Task: estimate the a learned potential, on a structure that it relaxed and DFT didn't result for the Ba-Mg compound Ba2Mg17 (space group R-3m) (partner: Mg(0001)).
Answer: MLIP work of adhesion W_ad with Mg(0001) (MLIP-relaxed structure, no DFT relaxation) 1.17 J/m²